First-principles data

Calculations on a neutral Sc vacancy (site 2 of 2) in YSc4AlN6 (P2/m) (24-atom cell, from the pure elements) with r²SCAN yield a formation enthalpy of 9.24 eV.
Calculations on the neutral Si vacancy in tetragonal SrMo$_{2}$Si$_{2}$C (P4/mmm) (24-atom cell, from the pure elements) with r²SCAN yield a formation enthalpy of 1.85 eV.
With r²SCAN, we obtain for a neutral Ga-on-Zn antisite in Ir2ZnGa (P4/mmm) (32-atom cell, from the pure elements) a formation enthalpy of -0.67 eV.
Calculations on the neutral In vacancy (next to 10 Ag and 2 Sb) in monoclinic Ag$_{10}$In$_{3}$SnSb$_{2}$ (Pm) (32-atom cell, from the pure elements) with r²SCAN+D3(BJ)-ATM (remark: doubtful: it includes the strain energy of another functional's geometry) yield a formation enthalpy of 0.86 eV.